Compound & Symmetry & Case & Functional & Remark & Specific surface energy [J/m^2] \\
\hline
Se1 Te1 Y2 & P4mm & (1 1 0) surface, 8.7 Å slab & PBEsol & - & 0.5 \\
Sn2HgBi2 & P-1 & (001) surface, 11.5 Å film & PBEsol & - & 0.5 \\
RbScS2 & R-3m & (11-20) surface, 5.7 Å film & LDA & - & 0.8 \\
magnesium cyanamide & P6$_{3}$/mmc & (11$\bar{2}$0) surface, 8.1 Å slab & SCAN+rVV10 & doubtful: it includes the strain energy of another functional's geometry & 1.0 \\
As4 P1 Sn5 & I4/mmm & (0 0 1) surface, 14.2 Å slab & r2SCAN+SOC & doubtful: it includes the strain energy of another functional's geometry & 0.4 \\
Ge1 Ni2 V1 & P2$_{1}$/m & (0 1 0) surface, 7.6 Å slab & HSE06 & doubtful: it includes the strain energy of another functional's geometry & 1.8 \\
Mg1 O4 Ru1 & P2/c & (0 0 1) surface, 5.0 Å slab & MACE-MPA-0 (machine-learned potential) & - & 0.7 \\
Hf1 Mg3 Sc4 & P4/mmm & (1 1 0) surface, 4.5 Å slab & PET-MAD-S 1.6 (machine-learned potential) & - & 1.1 \\
β-Mn-type Mo$_{3}$Al$_{2}$C & - & (0 0 1) surface, 6.8 Å slab & r²SCAN & - & 2.5 \\
Al1 Ga3 N6 Sc2 & C2/m & (1 0 0) surface, 4.5 Å slab & HISS+SOC & doubtful: it includes the strain energy of another functional's geometry & 2.7 \\
Cd1 Na1 O2 Rb1 & C2/c & (0 0 1) surface, 4.8 Å slab & r2SCAN+D3(BJ)-ATM & - & 0.5 \\
Al8 Rh1 & I4/mmm & (1 0 0) surface, 12.6 Å slab & HSE06 & doubtful: it includes the strain energy of another functional's geometry & 1.1 \\